formula  space group  system  theory  result
tetragonal Sc2InN3  I4/mmm  ε_[110] = -0.75%, uniaxial  DFT-r2SCAN  E_strained − E_unstrained 0.701 meV per atom; uniaxial normal stress (compression negative) -2.306 GPa
tetragonal CuO  P42/mmc  (001)-plane biaxial strain: +1.6%  PET-MAD-S 1.6 (machine-learned potential)  E_strained − E_unstrained 3.150 meV per atom; average in-plane stress (tensile positive) 2.954 GPa